Calculated properties

crystal & case & method & remark & initial-state oxygen 1s core-electron binding energy minus its mean value in the film without defects [eV] \\
\hline
amorphous InGaZnO4 of low density (5.24 g/cm³) & O atom (neighbours Ga at 1.91 Å (which has 4 O), In at 2.18 Å (5 O), In at 2.22 Å (6 O), In at 2.23 Å (6 O)), defect-free, quenched sample 8 & DFT-r2SCAN & not checked against measurements; a learned potential made the glass & 0.54 \\